Simulation summary

| crystal | space group | functional | result | lab value |
|---|---|---|---|---|
| Cs4Ge2ICl7 | Cm, #8 | r²SCAN+rVV10 | density 3.45 g/cc; cohesive energy per atom 3.25 eV atom⁻¹ | - |
| PdLi2Cl4 | C2/m, #12 | DFT (r2SCAN) | density 3.05 g/cc; ΔE vs. competing phases 30 meV per atom; cohesive energy per atom 3.22 eV atom⁻¹ | - |
| MoCuF6 | P-1, #2 | r²SCAN+U | density 4.41 g/cc; ΔE vs. competing phases -25 meV per atom | - |
| PtPdSrAs2 | I-4m2, #119 | r²SCAN+rVV10 | density 9.02 g/cc; ΔE vs. competing phases 100 meV per atom; cohesive energy per atom 4.53 eV atom⁻¹; DOS(E_F) 0.37 per eV per atom | - |
| Ga2S3 | Pmmn | r²SCAN+rVV10 | density 3.50 g/cc; ΔE vs. competing phases 47 meV per atom; cohesive energy per atom 3.83 eV atom⁻¹ | Ga2S3 (Cc): cohesive energy = 3.92 eV per atom (heats of formation); Ga2S3 (β): density = 3.63 g/cm³ (300 K) |
| TiScC2 | R-3m, #166 | DFT (PBEsol) | density 4.40 g/cc; DOS(E_F) 0.43 per eV per atom | - |
| RuSc3 | I-42m, #121 | DFT (PBEsol) | density 4.89 g/cc; DOS(E_F) 1.30 per eV per atom | - |
| Ir2SnTe4 | Fd-3m, #227 | r²SCAN+rVV10 | density 8.65 g/cc; cohesive energy per atom 4.25 eV atom⁻¹; DOS(E_F) 0.484 per eV per atom | - |
| rock-salt CsH | Fm-3m | r²SCAN+rVV10 | density 3.58 g/cc; ΔE vs. competing phases 6 meV per atom; cohesive energy per atom 1.85 eV atom⁻¹ | density = 3.41 g/cm³ (cubic), cohesive energy = 82.7 kcal/mol (298 K) |
| As8O13 | R3m, #160 | r²SCAN+D4 | density 4.01 g/cc; ΔE vs. competing phases 22 meV per atom | - |
| Tl4Pt3 | R-3m, #166 | DFT (r2SCAN) | density 14.42 g/cc; ΔE vs. competing phases 47 meV per atom; cohesive energy per atom 3.74 eV atom⁻¹; DOS(E_F) 0.38 per eV per atom | - |
| stannite-type ZnCu2SiTe4 | - | DFT (r2SCAN) | density 5.71 g/cc; ΔE vs. competing phases 8 meV per atom; cohesive energy per atom 3.11 eV atom⁻¹ | density = 5.77 g/cm³ (stannite, 300 K, X-ray) |
| TiCaN2 | P4/nmm, #129 | DFT (r2SCAN) | density 3.58 g/cc; ΔE vs. competing phases -92 meV per atom; cohesive energy per atom 5.73 eV atom⁻¹ | - |
| BaYCuS3 | Cmcm | DFT (r2SCAN) | density 4.61 g/cc; ΔE vs. competing phases -59 meV per atom; cohesive energy per atom 5.14 eV atom⁻¹ | - |
| CsIF | I4/mmm, #139 | DFT (r2SCAN) | density 4.48 g/cc; cohesive energy per atom 2.87 eV atom⁻¹ | - |
| sodium tetrathioarsenate | P6_3mc, #186 | DFT (r2SCAN) | density 2.07 g/cc; cohesive energy per atom 3.09 eV atom⁻¹ | - |